Formula & Space group & System & Functional & Remark & Formation energy relative to the most stable C site in the extreme Al-rich limit, where a native defect has zero formation energy [eV] & Formation energy relative to the most stable C site in the extreme Re-rich limit, where a native defect has zero formation energy [eV] & Relative formation energy of C (most stable site = 0) at chemical potentials midway between the two limits [eV] \\
\hline
Al6Re & Cmcm & interstitial C next to a vacancy of Re & RPBE & not checked against measurements; a host atom left its site as it relaxed; may depend on the cell's size & 0.00 & 1.61 & 0.34 \\